Computed values

[SevenNet-l3i5 (machine-learned potential)] orthorhombic Cd3ZnCsPAs2 (Fmmm) (remark: doubtful: the cell and its end members may not have kept one structure): mixing enthalpy with respect to P4/mmm CsZn4PAs2 and P4/mmm CsCd4PAs2 = 10.60 meV atom⁻¹